First-principles data

Within DFT (PBEsol), TiMo<sub>2</sub>RuN<sub>2</sub> (space group Imm2) is found to have a lowest zone-center optical phonon frequency (negative if imaginary) of 103.9 cm-1, a total EPC strength λ of 0.699 and an electronic MFP λ<sub>e</sub> (T = 300 K) of 2.132 nm.